DFT results

Formula & System & Method & Ta-I bond length (bond that breaks during the reaction) [Å] & Mayer bond order of the reaction's scissile Ta–I bond & H-N bond length (bond that breaks during the reaction) [Å] & Mayer bond order of the reaction's scissile H–N bond & Ta–N distance (bond formed in the reaction) [Å] & Ta-N MBO (bond formed on reaction) \\
\hline
intermediate of the gas-phase protolysis TaI5 + (CH3)2NNH2 → Ta(CH3N(CH3)NH)I4 + HI & S = 0, reacting bonds present: only the original H-N and the newly formed Ta-N & ωB97X-D3(BJ) & 4.87 & 0.06 & 1.10 & 0.66 & 2.17 & 1.15 \\